* V_O near the m-ZrO2(001)/a-SiO2 interface, m-ZrO2, 1.8 Å from interface 2, 3×Zr coordination: HSE06 (remark: one site in one model; one charge is only metastable; this method missed its lab check; includes rebonding) vertical level above valence band of monoclinic ZrO2 (charge -2 to -1) 4.49 eV, relaxation energy after the vertical transition (charge -2 to -1) 0.83 eV, mass-weighted displacement ΔQ between the charge states (-1/-2) 6.0 amu^½ Å